Calculated properties

[transition-state theory on PBEsol with r2SCAN+rVV10's prefactor] isolated In adatom on Al(111) (remark: the same calculation in r2SCAN+rVV10 missed its lab check on barriers; only a scale, as the barrier is under 3 kT): adatom hop rate per path along the easy diffusion direction at 25 °C = 3e+11 s⁻¹, adatom hop rate per path along the easy diffusion direction at 100 °C = 3.8e+11 s⁻¹, adatom hop rate per path along the easy diffusion direction at 250 °C = 5e+11 s⁻¹, adatom hop rate per path along the easy diffusion direction at 400 °C = 5.8e+11 s⁻¹
[transition-state theory on PBEsol] a single Bi adatom on Si(111), with one F on each top Si atom (remark: the same calculation in r2SCAN+rVV10 missed its lab check on barriers; the adatom is metastable, as it's lower once it enters or rearranges the surface; an idealized termination; the prefactor is assumed, and may be tenfold off; only a scale, as the barrier is under 3 kT): adatom hop rate per path along the easy diffusion direction at 25 °C = 5.3e+12 s⁻¹, adatom hop rate per path along the easy diffusion direction at 100 °C = 6.9e+12 s⁻¹, adatom hop rate per path along the easy diffusion direction at 250 °C = 1e+13 s⁻¹, adatom hop rate per path along the easy diffusion direction at 400 °C = 1.3e+13 s⁻¹
[transition-state theory on RPBE with r2SCAN+rVV10's prefactor] isolated Sn adatom on Cu(111) (remark: the same calculation in r2SCAN+rVV10 missed its lab check on barriers; only a scale, as the barrier is under 3 kT): adatom hop rate per path along the easy diffusion direction at 25 °C = 2.1e+11 s⁻¹, adatom hop rate per path along the easy diffusion direction at 100 °C = 3e+11 s⁻¹, adatom hop rate per path along the easy diffusion direction at 250 °C = 4.4e+11 s⁻¹, adatom hop rate per path along the easy diffusion direction at 400 °C = 5.5e+11 s⁻¹
[transition-state theory on r2SCAN+rVV10] a single Mn adatom on Ru(0001) under 3% of biaxial compression (remark: not checked against measurements): adatom hop rate per path along the easy diffusion direction at 25 °C = 2.1e+10 s⁻¹, adatom hop rate per path along the easy diffusion direction at 100 °C = 5.3e+10 s⁻¹
[transition-state theory on r2SCAN+rVV10] a single Co adatom on Au(111) under 3% of biaxial tension (remark: not checked against measurements): adatom hop rate per path along the easy diffusion direction at 25 °C = 4.9e+10 s⁻¹, adatom hop rate per path along the easy diffusion direction at 100 °C = 1.1e+11 s⁻¹
[transition-state theory on r2SCAN+rVV10 with PBEsol's prefactor] isolated Nb adatom on Pd(100) (remark: this method missed its lab check on barriers; the adatom is metastable, as it's lower once it enters or rearranges the surface; the slab's magnetism may be an artefact): adatom hop rate per path along the easy diffusion direction at 25 °C = 8e-19 s⁻¹, adatom hop rate per path along the easy diffusion direction at 100 °C = 1.2e-12 s⁻¹, adatom hop rate per path along the easy diffusion direction at 250 °C = 1.3e-05 s⁻¹, adatom hop rate per path along the easy diffusion direction at 400 °C = 0.10 s⁻¹